Calculated properties

With PET-MAD-S 1.6 (machine-learned potential), we obtain for HfZrN2 (P63/mmc) a C44 of 168.3 GPa, a Voigt-Reuss-Hill Poisson ratio ν_VRH of 0.206, a longitudinal sound velocity vl (polycrystalline) of 6.424 km/s, a transverse sound velocity vt of the polycrystalline aggregate of 3.908 km/s and a Debye temperature ΘD from the average sound velocity of 562.5 K.
Calculations on Zn4InGaO7 (P63/mmc) (uniaxial strain ε = +2% along [1-100]) with PBEsol yield a volume per atom of 12 Å³ per atom.
With PBEsol, we obtain for La4CS2 (Cmmm) a volume per atom of 27 Å³ per atom.
Calculations on Ti2MoSi (Ama2) with HSEsol yield a calculated electronic band gap of 0.0 eV.
Calculations on Ti2V2GeSi (P4mm) with PBEsol (remark: without LO-TO splitting) yield an ω_max(Γ) of 403 cm^-1.
With HSE06, we obtain for W2Mo2Si5Ge3 (I4mm) a volume per atom of 14 Å³ per atom.
With HSE06, we obtain for RbAu3Si (R3m) (+0.5% biaxial strain in the (11-20) plane) a volume per atom of 24 Å³ per atom.
With r2SCAN, we obtain for Ga3In2As4Sb (Cm) a crystal density of 5.471 g/cm³, a mean distance to the closest neighbouring atom of 2.511 angstrom, a lattice parameter a of 13.84 angstrom, a unit cell dimension b of 4.196 angstrom, a c lattice constant of 10.29 angstrom and a conventional unit-cell parameter β of 119.0 °.
Calculations on Ca3SnSe4 (Cmmm) with optB88-vdW yield a reciprocal of the direction-averaged inverse hole effective mass of 0.618 mₑ.
With PBEsol, we obtain for Ca3Ag2 (Immm) a bulk modulus B of 34 GPa.
Calculations on AlAs with PBEsol yield a calculated minimum direct band gap of 1.896 eV. In experiments on AlAs (F-43m), the smallest direct gap is 3.01 eV (300 K).
Calculations on Sr2Zn3Ge (Pmm2) with AM05 yield a N(E) within ~0.2 eV of EF of 0.552 states/eV per atom.
With PBEsol, we obtain for Cs2KAg3C6 (C2/m) (remark: doubtful: it relaxed to a cell whose proportions differ from the given one's by over 8%) a formation energy per atom of 0.4 eV per atom.
With r2SCAN, we obtain for stannite Cu2CdSnTe4 (uniaxial strain ε = +0.75% along [100]) a c lattice constant of 12.34 angstrom, a crystal density of 5.950 g/cm³, a mean distance to the closest neighbouring atom of 2.646 angstrom, a distance from copper to the closest atom in its first coordination shell of 2.587 angstrom, a longest center-to-vertex distance in the Cu coordination polyhedron of 2.588 angstrom and an average transverse strain of -0.279 %. As measured, unstrained Cu2CdSnTe4 (stannite, I-42m) has a density of 6.127 g/cm³ (300 K, X-ray). As measured, unstrained Cu2CdSnTe4 (tetragonal, I-42m) has a = 6.198, c = 12.256 Å.
Calculations on CdGe4Te5 (I4/mmm) with r2SCAN (remark: without LO-TO splitting) yield an ω_max(Γ) of 138 cm^-1.
Calculations on Hf4GaSi (I422) with optB86b-vdW yield a N(E) within ~0.2 eV of EF of 0.661 states/eV per atom.
With HSE06, we obtain for YInCO (R-3m) a calculated minimum direct band gap of 1.265 eV.
Calculations on Pd2Te (P63/mmc) with PBEsol yield a N(E) within ~0.2 eV of EF of 0.571 states/eV per atom.
Calculations on AgInTe2 (R-3m) with r2SCAN (remark: doubtful) yield a N(E) within ~0.2 eV of EF of 0.457 states/eV per atom.
Calculations on Ru (Fm-3m) with r2SCAN yield a longitudinal sound velocity vl (polycrystalline) of 6.921 km/s, a transverse sound velocity vt of the polycrystalline aggregate of 3.955 km/s and a Debye temperature ΘD from the average sound velocity of 548.1 K. Experiment gives Ru (P63/mmc) a longitudinal speed of sound of 6530 m/s. Experiment gives Ru (hcp, P63/mmc) a transverse speed of sound of 3740 m/s, or 3.74 km/s. Experiment gives Ru (hexagonal, P63/mmc) a Debye temperature of 600 K (approximate).
With r2SCAN, we obtain for Y2NiMg (P4/mmm) (remark: doubtful) a mean carrier speed at the Fermi energy of 4.173 10⁵ m/s.
With PET-OMAD-S (machine-learned potential), we obtain for CdHgTe2 (P-4m2) an average lattice thermal conductivity at 300 K of 1.241 W m⁻¹ K⁻¹, a phonon thermal conductivity perpendicular to the c-axis at 300 K of 1.257 W m⁻¹ K⁻¹, a c-axis phonon thermal conductivity κph at T = 300 K of 1.210 W m⁻¹ K⁻¹ and an average κL at 300 K (isotopically pure) of 1.245 W m⁻¹ K⁻¹.
Calculations on Fe2CoGe (P4/mmm) with r2SCAN yield a N(E) within ~0.4 eV of EF of 0.651 states/eV per atom, a near-EF spin polarization of -45.56 % and a maximum local spin moment of 2.896 Bohr magnetons.
Calculations on ZnIn2S2TeSe (P1) with PBEsol yield a longitudinal sound velocity vl (polycrystalline) of 3.418 km/s, a transverse sound velocity vt of the polycrystalline aggregate of 1.900 km/s and a Debye temperature ΘD from the average sound velocity of 211.1 K.